First-principles data

Rb2MgClBr3 (Immm), (100) surface, 5.0 Å film / HSE06 / VBM depth below vacuum 6.58 eV
SrAg2Te2(001) slab (C2/c, no. 15), t_film = 10.1 Å / HSE06 / VBM depth below vacuum 5.21 eV